| Crystal | Space group | Case | Functional | Result |
|---|---|---|---|---|
| wurtz-stannite Cu₂ZnSiS₄ | - | negative charge carriers (e⁻) | HSE06 with spin–orbit coupling | Seebeck coefficient at 600 K and a carrier concentration of 1e+18 cm⁻³ -431 μV K⁻¹; Seebeck coefficient at 600 K and a carrier concentration of 1e+19 cm⁻³ -244 μV K⁻¹; Seebeck coefficient at 600 K and a carrier concentration of 1e+20 cm⁻³ -129 μV K⁻¹; Seebeck coefficient at 600 K and a carrier concentration of 1e+21 cm⁻³ -81 μV K⁻¹ |
| tetragonal RbNaO | P4/nmm, #129 | holes | r2SCAN with spin–orbit coupling | Seebeck coefficient at 600 K and a carrier concentration of 1e+18 cm⁻³ 862 μV K⁻¹; Seebeck coefficient at 600 K and a carrier concentration of 1e+19 cm⁻³ 664 μV K⁻¹; Seebeck coefficient at 600 K and a carrier concentration of 1e+20 cm⁻³ 466 μV K⁻¹; Seebeck coefficient at 600 K and a carrier concentration of 1e+21 cm⁻³ 276 μV K⁻¹ |
| monoclinic LiBa₂B₅O₁₀ | P2₁/m, #11 | negative charge carriers (e⁻) | r2SCAN with spin–orbit coupling | Seebeck coefficient at 600 K and a carrier concentration of 1e+18 cm⁻³ -570 μV K⁻¹; Seebeck coefficient at 600 K and a carrier concentration of 1e+19 cm⁻³ -373 μV K⁻¹; Seebeck coefficient at 600 K and a carrier concentration of 1e+20 cm⁻³ -192 μV K⁻¹; Seebeck coefficient at 600 K and a carrier concentration of 1e+21 cm⁻³ -78 μV K⁻¹ |
| rhombohedral TlTmS₂ | R-3m, #166 | holes | r2SCAN with spin–orbit coupling | Seebeck coefficient at 600 K and a carrier concentration of 1e+18 cm⁻³ 472 μV K⁻¹; Seebeck coefficient at 600 K and a carrier concentration of 1e+19 cm⁻³ 277 μV K⁻¹; Seebeck coefficient at 600 K and a carrier concentration of 1e+20 cm⁻³ 112 μV K⁻¹ |